DFT results

[r2SCAN+DMFT at 600 K with a fixed double counting, paramagnetic] MnFeAl in P63/mmc, hexagonal, double counting: fixed, bands: r2scan, kelvin: 600: paramagnet's gap by DMFT = 0.0 eV, paramagnet's largest lasting local moment along one axis by DMFT = 2.97 μB, largest instantaneous local moment along one axis by DMFT = 3.26 μB
[r2SCAN+DMFT at 600 K with a fixed double counting, paramagnetic] Fe5Ga2Si in C2/m, monoclinic, double counting: fixed, bands: r2scan, kelvin: 600: paramagnet's gap by DMFT = 0.0 eV, paramagnet's largest lasting local moment along one axis by DMFT = 2.08 μB, largest instantaneous local moment along one axis by DMFT = 2.48 μB
[r2SCAN+DMFT at 600 K with a fixed double counting, paramagnetic] MnFe3Al in P21/c, monoclinic: paramagnet's gap by DMFT = 0.0 eV, largest instantaneous local moment along one axis by DMFT = 3.00 μB, paramagnet's largest lasting local moment along one axis by DMFT = 2.50 μB
[r2SCAN+DMFT at 600 K with a fixed double counting, paramagnetic] MnOs in P-6m2, hexagonal, double counting: fixed, bands: r2scan, kelvin: 600: paramagnet's gap by DMFT = 0.0 eV, paramagnet's largest lasting local moment along one axis by DMFT = 0.63 μB, largest instantaneous local moment along one axis by DMFT = 2.24 μB
[r2SCAN+DMFT at 600 K with a fixed double counting, paramagnetic] Zr3NbC4 in R-3m, rhombohedral: paramagnet's gap by DMFT = 0.0 eV, mass enhancement by DMFT = 1.02, instantaneous local moment by DMFT = 1.639 μB
[r2SCAN+DMFT at 600 K with a fixed double counting, paramagnetic] CrTi2O5 in P-1, triclinic, double counting: fixed, bands: r2scan, kelvin: 600: paramagnet's gap by DMFT = 0.0 eV, paramagnet's largest lasting local moment along one axis by DMFT = 2.88 μB, largest instantaneous local moment along one axis by DMFT = 3.04 μB
[r2SCAN+DMFT at 600 K with a fixed double counting, paramagnetic] MnAl2Si in P63/mmc, hexagonal: paramagnet's gap by DMFT = 0.0 eV, mass enhancement by DMFT = 1.24, electronic heat capacity coefficient γ by DMFT, per formula unit = 4.7 mJ/(mol K²), largest instantaneous local moment along one axis by DMFT = 1.78 μB, lasting local moment by DMFT = 0.20 μB
[PBEsol+DMFT at 600 K with U = 4 eV and a fixed double counting, paramagnetic] Ni3Pd7 in C2/m, monoclinic, u: 4.0, double counting: fixed, bands: pbesol, kelvin: 600: paramagnet's gap by DMFT = 0.0 eV, mass enhancement by DMFT = 1.54, electronic heat capacity coefficient γ by DMFT, per formula unit = 109.9 mJ/(mol K²), paramagnet's largest lasting local moment along one axis by DMFT = 0.56 μB, largest instantaneous local moment along one axis by DMFT = 1.13 μB